Computed values

## c-boron nitride, Ga_B center
HSE06 results
distance between Ga and its nearest neighbor N in the 0 charge state: 1.78 Å
Ga off-site displacement, q = 0: 0.00 Å